| Formula | Space group | Case | Method | Remark | Result |
|---|---|---|---|---|---|
| C20H26MnN4O12S2 | P-1 | (011) surface, ending in H over H2O and 2 O | r2SCAN+rVV10 | - | surface energy 0.21 J/m^2 |
| ε-bismuth sesquioxide | Pccn | Sn-for-Bi substitution (SnBi) | r2SCAN with HSE06 band edges | - | transition level (+/-) above E_v 1.86 eV; transition level (+/-) below E_c 1.41 eV |
| Cu2ZnSi0.75Ge0.25Te4 | I-42m | random-alloy phase | r2SCAN+rVV10 | - | cell volume per atom 26.3 Å³/atom |
| Ba5Ga5Sn(10-10) | P-6m2 | a half-occupied layer of Ba termination above 2 Ga and, on the other side, a half-occupied layer of Ba termination above Ga | r2SCAN meta-GGA | - | mean surface energy γ 0.67 J/m^2; directionally averaged mean tensile surface stress f 0.3 N/m |
| zincite (zinc monoxide) | - | Ag–Al complex (AgZn–AlZn) | r2SCAN meta-GGA | - | donor level (+/0) above E_v 0.11 eV |
| ZnSiSb2 | I-42d | interstitial Sb (Sb(i)) | r2SCAN+rVV10 with HSE06 band edges | - | zero-phonon line for electron capture in charge state 0 0.64 eV; reorganization energy for electron capture by the q = 0 defect 0.23 eV; emission maximum assuming radiative electron capture by a center of charge 0 0.41 eV; emission linewidth at 300 K for electron capture by the 0 charge state 0.26 eV |
| sodalite-type Mg4P6N12S | - | interstitial Mg (Mg(i)) | r2SCAN with HSE06 band edges | further charges may be stable | double donor level (2+/+) above E_v 4.60 eV; double donor level (2+/+) below E_c 1.75 eV; donor level (+/0) above E_v 5.06 eV; donor ionization energy (+/0) 1.29 eV |
| stannite copper cadmium tin selenide | I-42m | - | r2SCAN with HSE06 band edges | - | p-type pinning energy E_pin(p) − E_VBM 0.18 eV; n-type doping limit (E_CBM − E_F) -0.05 eV |